{"compound": "trigonal K2Ca5S2", "space_group": "P-3m1", "method": "r2SCAN+rVV10", "D_calc [g/cm³]": 1.67, "decomposition energy ΔEd (compound minus competing phases) [meV atom⁻¹]": 96, "atomization energy per atom [eV/atom]": 3.13, "density of states at the Fermi energy [per eV per atom]": 0.49}